Calculated properties

Task: estimate the r2SCAN result for Fe3 In1 Te3 [P2$_1$/m].
Answer: volume 23.2 Å³ per atom

Q: What does an estimate of Ce³⁺'s light (r2SCAN+U ΔSCF and a learned potential's force constants, scaled to measurement) give for Li2SrSiO4 [P3121]?
A: The estimated energy of Ce³⁺'s 5d-4f emission is 3.09 eV.

Task: estimate the derived from HSE06, and from the study of a defect (r2SCAN, against HSE06's band edges, with one trapped carrier's self-interaction removed) result for In on the Cd site (In$_{\mathrm{Cd}}$) in Cd2 Ge1 P4 Si1 [I$\bar{4}$].
Answer: formation energy of the ionised donor at the conduction-band bottom 1.32 eV

Q: What does r2SCAN give for a (110)-oriented Li8 Mg1 Ni1 surface [P4mm] (remark: perhaps lowered by a distortion)?
A: The surface energy is 0.58 J/m².

Q: What does rev-vdW-DF2 give for PbGa8O12F4 [C2/m]?
A: The density is 5.90 g/cm³ and the energy above competing phases is 87 meV/atom.

Task: estimate the r2SCAN result for Rb7Cu5Nb4O4Te12 [P42/mcm].
Answer: volume 34.2 Å³ per atom

Task: estimate the r2SCAN+U result for As2 H4 Ni1 O8 [P2/c].
Answer: density 3.67 g/cm³ and energy above competing phases 32 meV/atom

Q: What does PBEsol give for Ga20 O48 Ti1 Y11 [F222]?
A: The energy of formation is -2.59 eV per atom.